Compound & Space group & Method & Remark & Alloy formation enthalpy from the P21/c parent compounds PdSnSe$_4$ and PdSnTe$_4$ [meV/atom] \\
\hline
Sn$_2$Pd$_2$Te$_5$Se$_3$ & P1 & DFT-r2SCAN & doubtful: it includes the strain energy of another functional's geometry & 14.81 \\
SnPdTeSe$_3$ & P2$_1$ & PET-MAD-S 1.6 (machine-learned potential) & doubtful: the cell and its end members may not have kept one structure & -11.46 \\